Ru(0001) (clean surface), reaction Rh(acac)3 → Rh(acac)2* + acac* (Rh(acac)3 = tris(acetylacetonato)rhodium), 1.57 nm² cell by optB88-vdW//r2SCAN+rVV10 (remark: r2SCAN+rVV10 missed its lab check on barriers; from a constrained structure, not a true saddle) → energy of the transition state with respect to the separated reactants -2.53 eV
bare W(110), reaction Hf(NMe2)4 → Hf(NMe2)3* + NMe2* (Hf(NMe2)4 = tetrakis(dimethylamido)hafnium) at a full inhibitor layer of octylphosphonic acid (bound by OctPO3H2 → PC8H18O3* + ½ H2; 5.4 per nm²), 1.48 nm² cell, gas at 10 Pa by transition-state theory on rev-vdW-DF2//r2SCAN+rVV10 (remark: not checked against measurements; a surface atom is drawn up, over an unknown barrier; from a constrained structure, not a true saddle; its electronic state is in doubt; the inhibitors move aside, over an unknown barrier; with estimated vibrations) → log10 of the forward rate constant from the adsorbed state (s⁻¹) at 250 °C -142.7
a-HfO₂ with a surface OH coverage of 6.7 per nm², reaction O-H* + HfCpCl3 → O-HfCl3* + CpH (HfCpCl3 = trichloro(cyclopentadienyl)hafnium) at a full inhibitor layer of butanethiol (bound by BuSH + OH* → C4H9S* + H2O; 3.3 per nm²), 1.19 nm² cell by r2SCAN+rVV10 (remark: not checked against measurements; an unconfirmed saddle; one patch of a glass that a learned potential made) → energy of the transition state with respect to the separated reactants 0.87 eV, reaction barrier from the adsorbed state 2.19 eV, ΔE_TS = E_TS(with inhibitor) − E_TS(without inhibitor), best site on each surface 2.11 eV
bare TiN(100), TiBr4 adsorbed, 1.16 nm² cell by rev-vdW-DF2//r2SCAN+rVV10 (remark: not checked against measurements) → adsorption energy of the intact molecule, negative when bound -3.79 eV
a-SiO₂ with a surface OH coverage of 4.1 per nm², tris(tert-butoxy)(hydroxy)silane adsorbed on a full inhibitor layer of (dimethylamino)trimethylsilane (bound by SiMe3(NMe2) + H* → SiC3H9* + C2H7N; 2.8 per nm²), 1.45 nm² cell, gas at 10 Pa by transition-state theory on rev-vdW-DF2//r2SCAN+rVV10 (remark: not checked against measurements; one patch of a glass that a learned potential made; the slab has a lower form; with estimated vibrations) → log10 of the equilibrium fractional coverage of the molecular (non-dissociated) precursor state at 250 °C, ignoring its reactions -10.1
Cu(111) (clean surface), tricarbonyl(trimethylenemethane)ruthenium adsorbed on a full inhibitor layer of pivalic acid (bound by tBuCOOH → C5H9O2* + ½ H2; 3.4 per nm²), less one molecule per cell,, 1.48 nm² cell by transition-state theory on optB88-vdW//r2SCAN+rVV10 (remark: not checked against measurements; the inhibitors move aside, over an unknown barrier; with estimated vibrations) → log10 of the molecular desorption rate constant in s⁻¹ at 150 °C 12.4